First-principles data

## Si2Cl6 adsorbed on bare Ta(110), coverage 0.81 per nm², intact
r2SCAN+rVV10 results
remark: at best metastable, as a reacted form is lower in r2SCAN+rVV10
net Bader charge of the adsorbate: -0.21 e
adsorption-induced work function change: -0.82 eV

## CH<sub>3</sub>CH<sub>2</sub>CH<sub>2</sub>CH<sub>2</sub> adsorbate on Mo(110)
rev-vdW-DF2 results
net Bader charge of the adsorbate: -0.51 e
work function shift on adsorption at 1 adsorbate per 1.12 nm²: -0.69 eV
highest-frequency harmonic mode of the adsorbate: 3016 1/cm

## OH on amorphous SiO<sub>2</sub> with 4.1 Si-CH<sub>3</sub> groups/nm², non-dissociative adsorption, θ = 0.69 nm⁻²
r2SCAN+rVV10 results
remark: one small patch, and a learned potential made the glass; at best metastable, as a reacted form is lower in r2SCAN+rVV10; a bond of the surface opens
net Bader charge of the adsorbate: -0.85 e
vacuum energy level shift on adsorption: 0.18 eV
magnitude of the net Hirshfeld spin moment on the adsorbate: 0.00 μ_B

## NH2NH adsorbed on Ir(111) precovered with 1.2 (MeCp) per nm², 1.61 nm² cell
rev-vdW-DF2 results
net Bader charge of the adsorbate: -0.15 e
work function change upon adsorption, ΔΦ: -0.55 eV
highest-frequency harmonic mode of the adsorbate: 3356 1/cm

## SiH2(NHtBu)2 adsorbed on hydroxylated monoclinic HfO2(-111), with 2.3 terminal OH, 2.3 bridging OH and 2.3 H2O per nm², coverage 0.76 per nm², intact
r2SCAN+rVV10 results
net Bader charge of the adsorbate: 0.09 e
vacuum energy level shift on adsorption: -0.66 eV

## cyclo[C(C(C)(CH2))CHCHCCHCH] adsorbed on Ru(10-11)
rev-vdW-DF2 results
net Bader charge of the adsorbate: -1.32 e
work function shift on adsorption at 1 adsorbate per 0.93 nm²: -0.87 eV
highest-frequency harmonic mode of the adsorbate: 3124 1/cm

## CH<sub>3</sub>CC adsorbate on Ni(111)
rev-vdW-DF2 results
net Bader charge of the adsorbate: -0.61 e
work function shift on adsorption at 1 adsorbate per 0.85 nm²: -0.52 eV
highest-frequency harmonic mode of the adsorbate: 3014 1/cm

## CH<sub>3</sub>-precovered Rh(111) (6.0 CH<sub>3</sub> per nm²) with adsorbed CH<sub>2</sub>, 1.01 nm² surface supercell
rev-vdW-DF2 results
remark: the search may have missed a lower arrangement of the layer
net Bader charge of the adsorbate: -0.29 e
work function change upon adsorption, ΔΦ: 0.06 eV
highest-frequency harmonic mode of the adsorbate: 2923 1/cm

## MgCp2 adsorbed on β-Si3N4(0001) with 6.0 NH2 and 6.0 NH per nm², non-dissociative adsorption, θ = 0.67 nm⁻²
r2SCAN+rVV10 results
remark: partly dissociated, with a bond stretched by over 18%
net Bader charge of the adsorbate: 0.01 e
vacuum energy level shift on adsorption: 0.94 eV

## GaMe3 adsorbed on bare cubic TaN(100), distorted, non-dissociative adsorption, θ = 0.65 nm⁻²
r2SCAN+rVV10 results
remark: the thin slab distorts; the surface is metastable, as it has a lower form
net Bader charge of the adsorbate: -0.08 e
adsorption-induced work function change: -0.18 eV

## thiophene adsorbed on fluorinated α-Al2O3(0001), with 15.3 bridging F per nm², non-dissociative adsorption, θ = 0.73 nm⁻²
r2SCAN+rVV10 results
net Bader charge of the adsorbate: 0.03 e
vacuum energy level shift on adsorption: 0.00 eV

## H<sub>2</sub>/(2×1)-O/W(110) with half a monolayer of threefold-site O, non-dissociative adsorption, θ = 0.88 nm⁻²
r2SCAN+rVV10 results
remark: at best metastable, as a reacted form is lower in r2SCAN+rVV10
net Bader charge of the adsorbate: 0.00 e
adsorption-induced work function change: -0.04 eV

## dicobalt hexacarbonyl tert-butylacetylene adsorbed on bare AlN(10-10), non-dissociative adsorption, θ = 0.59 nm⁻²
r2SCAN+rVV10 results
remark: at best metastable, as a reacted form is lower in r2SCAN+rVV10
net Bader charge of the adsorbate: -1.30 e
vacuum energy level shift on adsorption: -0.23 eV

## NiCp adsorbed on Al/Ni-terminated NiAl(110) precovered with 2.4 Ni(Cp) per nm², 1.64 nm² surface supercell
rev-vdW-DF2 results
net Bader charge of the adsorbate: -0.69 e
work function change upon adsorption, ΔΦ: 0.00 eV
highest-frequency harmonic mode of the adsorbate: 3248 1/cm

## CoCp(CO)2 adsorbed on Si(100)-(2×1), with one Cl on each dimer atom, non-dissociative adsorption, θ = 0.85 nm⁻²
r2SCAN+rVV10 results
net Bader charge of the adsorbate: 0.02 e
vacuum energy level shift on adsorption: -0.26 eV

## oxygen adatom on germanium (111) whose top-layer atoms each carry one hydrogen atom, coverage of 0.80 × 10¹⁴ cm⁻²
r2SCAN+rVV10 results
remark: at best metastable, as a reacted form is lower in r2SCAN+rVV10; a bond of the surface opens
net Bader charge of the adsorbate: -1.26 e
vacuum energy level shift on adsorption: 0.14 eV
magnitude of the net Hirshfeld spin moment on the adsorbate: 0.00 μ_B